Simulation summary

formula & space group & theory & valence-band spin splitting Δ$_{v}$ [meV] & linear spin-splitting coefficient for holes [eV Å] & spin-orbit-induced spin splitting in the conduction band [meV] & linear spin-splitting coefficient of the conduction band [eV Å] \\
\hline
MgIn2Br3Cl & Immm & r2SCAN with spin–orbit coupling & 0.00 & 0.00 & 0.00 & 0.00 \\